compound	symmetry	system	functional	remark	result	measured
La$_2$Cu	R-3m, No. 166	-	HSEsol	-	density of states N(E) averaged over approximately E$_F$ ± 0.2 eV 1.052 states/eV per atom; mean Fermi speed 3.814 10⁵ m/s	-
BaRhZn$_2$	R-3m, No. 166	-	DFT-PBEsol	-	mean atomic volume 22.7 Å3/atom	-
2H-YCuO$_2$	P6$_3$/mmc, No. 194	(10-10)-plane biaxial strain: +1.6%	DFT-r2SCAN	-	mean atomic volume 15.6 Å3/atom	-
NbVO$_5$	P4/nmm, No. 129	3 GPa	DFT-PBEsol	without LO-TO splitting	highest Γ-point phonon frequency 991 cm^-1	-
InAl$_2$NP$_2$	Imm2, No. 44	(001)-plane biaxial strain: +3%	DFT (LDA)	-	strain energy 11.93 meV atom⁻¹; direction-averaged in-plane stress σ$_{ip}$ (positive for tension) 3.516 GPa	-
Sc$_3$PtGa$_3$Si$_2$	P-62m, No. 189	-	DFT-r2SCAN	-	ρ(300 K) 61.4 μΩ·cm	-
LaCuOS	P4/nmm, No. 129	-	DFT-PBEsol	-	calculated smallest direct gap 1.573 eV	band gap 3.1 eV (ZrCuSiAs type, direct)
Nd$_3$SnN	Pm-3m, No. 221	-	DFT-r2SCAN	-	mean atomic volume 24.8 Å3/atom	-
BeHg3S4	I-42m	-0.5% biaxial strain in the (001) plane	PET-OMAD-S (machine-learned potential)	without LO-TO splitting	highest Γ-point phonon frequency 507 cm^-1	-
CsHgBrI$_2$	P2$_1$/m, No. 11	-	DFT-r2SCAN	-	cell length a 8.302 Å; b-axis lattice constant 6.912 Å; c-axis lattice parameter 8.552 Å; volumetric mass density 4.708 g cm⁻³; avg. NN distance r$_{NN}$ 2.878 Å; angle β between the conventional lattice vectors a and c 106.5 degrees	-
Cs2TiIBr4Cl	I4mm	-	DD-RSH-CAM+SOC	-	calculated E$_g$ 3.42 eV	-
MgZn$_3$Si$_2$S$_8$	R-3m, No. 166	-	DFT-r2SCAN	-	electron band mass 0.21 m_0	-
ZrS$_2$	R-3m, No. 166	-	DD-PBE0	-	calculated E$_g$ 1.65 eV	ZrS2 (P-3m1): band gap 1.82 eV
zinc-blende BeS	F-43m, No. 216	-	DSH	-	calculated E$_g$ 4.64 eV	band gap 5.5 eV
ScAl$_2$F$_9$	P-3m1, No. 164	-	DFT (LDA)	doubtful: it includes the strain energy of another functional's geometry	mixing energy relative to AlF$_3$ and ScF$_3$ in the Pm-3m structure 2.558 meV atom⁻¹	-
Cd$_3$HgS$_2$Se$_2$	P3m1, No. 156	-	GLLB-SC	-	electron band mass 0.08 m_0	-